DFT results

InAl$_2$ intermetallic (P$\bar{3}$m1) by PBEsol → ΔH$_f$ 0.2 eV per atom
GaAlN2 (Pmc21) by PBEsol → ΔH$_f$ -1.1 eV per atom
Mg$_4$Hg$_4$S$_5$Se$_3$ (R3m) by PBE (remark: doubtful: it includes the strain energy of another functional's geometry) → ΔH$_f$ -0.7 eV per atom
SnMoSe$_2$Te$_2$, atomically thin sheet by PBEsol (remark: doubtful: it includes the strain energy of another functional's geometry) → ΔH$_f$ -0.1 eV per atom
NbTi3Si4 (Pmmm) by PET-MAD-S 1.6 (machine-learned potential) → ΔH$_f$ -0.5 eV per atom
scandium titanium carbide (ScTiC$_2$) (R$\bar{3}$m) by SevenNet-0 (machine-learned potential) → ΔH$_f$ -0.6 eV per atom
3C-silicon carbide (F$\bar{4}$3m) by PBE (remark: doubtful: it includes the strain energy of another functional's geometry) → ΔH$_f$ -0.3 eV per atom; vs experiment: formation enthalpy -65.3 kJ/mol (β, cubic, 298 K)
InGaNSb (R3m) by PBEsol → ΔH$_f$ 0.1 eV per atom
NbMo3Si3Ge (Pm) by r2SCAN (remark: doubtful: it includes the strain energy of another functional's geometry) → ΔH$_f$ -0.2 eV per atom
Sb2SSeTe (#160) by PBE+D3 → ΔH$_f$ -0.3 eV per atom
TaSiAs (P4/nmm) by r2SCAN → ΔH$_f$ -0.5 eV per atom
Zn$_7$S$_4$Se$_3$ (R3m), R3m configuration, 29% heteroatomic pairs by r2SCAN+D4 (remark: doubtful: it includes the strain energy of another functional's geometry) → ΔH$_f$ -0.9 eV per atom
NbGe2Sb (R3m) by MACE-MPA-0 (machine-learned potential) → ΔH$_f$ 0.1 eV per atom
tin cadmium oxide (Sn$_3$CdO$_4$) (P4mm) by LDA → ΔH$_f$ -1.5 eV per atom
Pb$_3$Hg$_3$Se$_2$Te$_4$ (P3m1) by LDA (remark: doubtful: it includes the strain energy of another functional's geometry) → ΔH$_f$ -0.1 eV per atom
cubic perovskite TlNiF$_3$ (Pm$\bar{3}$m) by RPBE → ΔH$_f$ -1.9 eV per atom
tantalum niobium nitride (Ta$_2$Nb$_3$N$_5$) (Cm) by PBEsol (remark: doubtful: it includes the strain energy of another functional's geometry) → ΔH$_f$ -1.4 eV per atom
CoCuRh4O8 (#216) by PBEsol → ΔH$_f$ -0.7 eV per atom
PtCu3As2 (P-4m2) by MACE-MPA-0 (machine-learned potential) → ΔH$_f$ 0.0 eV per atom
rubidium nickel arsenide (RbNi$_2$As$_2$) (I4/mmm) by SevenNet-0 (machine-learned potential) (remark: doubtful: it relaxed to a cell whose proportions differ from the given one's by over 8%) → ΔH$_f$ -0.4 eV per atom
Nb$_3$Co$_3$GeSi$_2$ (P$\bar{6}$) by MACE-MPA-0 (machine-learned potential) → ΔH$_f$ -0.6 eV per atom
TaPI (P$\bar{6}$m2) by PW91 (remark: doubtful: it includes the strain energy of another functional's geometry) → ΔH$_f$ -0.2 eV per atom
Fe$_2$Co$_3$Ag$_3$ intermetallic (P4mm) by PET-OMat-S (machine-learned potential) → ΔH$_f$ 0.2 eV per atom
AgCu$_5$Al$_6$ intermetallic (Pmmm) by MACE-MPA-0 (machine-learned potential) → ΔH$_f$ -0.1 eV per atom
rubidium nickel fluoride (RbNiF$_3$) (Pm$\bar{3}$m) by PBE (remark: doubtful: it includes the strain energy of another functional's geometry) → ΔH$_f$ -2.1 eV per atom
BaCaTi2O6 (P4mm) by SevenNet-l3i5 (machine-learned potential) → ΔH$_f$ -3.1 eV per atom
AlTaO4 (Pc) by PBE (remark: doubtful: it includes the strain energy of another functional's geometry) → ΔH$_f$ -2.9 eV per atom
GaAl (Pm-3m) by PBEsol → ΔH$_f$ 0.1 eV per atom
Ta2W2Ge3Si5 (Pm) by LAK (remark: doubtful: it includes the strain energy of another functional's geometry) → ΔH$_f$ -0.1 eV per atom
Fe$_2$Pb intermetallic (P6$_3$/mmc) by revTPSS (remark: doubtful: it includes the strain energy of another functional's geometry) → ΔH$_f$ 0.6 eV per atom
RuPt$_2$ intermetallic (Immm) by PBEsol (remark: doubtful: it includes the strain energy of another functional's geometry) → ΔH$_f$ 0.0 eV per atom
Sn$_2$SSe (R$\bar{3}$m) by rSCAN (remark: doubtful: it includes the strain energy of another functional's geometry) → ΔH$_f$ -0.4 eV per atom